1. cubic MgO (Fm-3m, #225), complex formed by a Na-on-Mg substitution and a B-on-Mg substitution, charge +1, spin 1/2, about C1 symmetry, nucleus: Na with 6 O at 2.20 to 2.28 Å, part of the defect, 2.27 Å from the atom with the most spin: DD-PBE0 on HSE06 geometries ²³Na quadrupolar coupling constant CQ -3.03 MHz, net unpaired spin inside the atomic Voronoi polyhedron 0.003 electrons